DFT results

Crystal; System; Method; Transition-state Bader charge of the reacting W atom [e]; Transition-state Bader charge of the reacting Hf atom [e]
bare W(110); "reaction [C5H7O2]* + HfCp(OMe)3 → OMe* + [C5H7O2]Hf(C5H5)(OMe)2* (HfCp(OMe)3 = (cyclopentadienyl)trimethoxohafnium) at a full inhibitor layer of acetylacetone (enol) (bound by Hacac → C5H7O2* + ½ H2; 2.7 per nm²), 1.48 nm² cell"; r²SCAN+rVV10; 0.44; 2.54